Simulation summary

N interstitial at the (112)[1-10] symmetric tilt GB of θ-CuAl2, 1.21 solute atoms per nm²
functional: PBEsol
remark: not checked against measurements; may include another fault beside the boundary; a lower structure may exist
E_seg (best site, relative to the matching site in bulk CuAl2, negative if bound): -0.13 eV